Simulation summary

Crystal	System	Method	Remark	Result
interstitial S in the subsurface of Co/Si-terminated CoSi2(110)	S coverage of 1.2 atoms/nm², most favorable site at most 2.15 Å beneath the surface	rev-vdW-DF2	metastable, as a structure with a displaced host atom lies over 1 eV lower	height of S relative to the top atomic plane of the clean surface -1.69 Å; shortest S–Co distance 2.15 Å; shortest S–Si distance 2.17 Å; net charge on sulfur (Bader partitioning) -0.97 e
atomic S on the Al/Ru-terminated RuAl(110) surface	1.3 S atoms/nm², most stable site	rev-vdW-DF2	-	height of S relative to the top atomic plane of the clean surface 1.67 Å; shortest S–Ru distance 2.29 Å; shortest S–Al distance 2.38 Å; net charge on sulfur (Bader partitioning) -0.73 e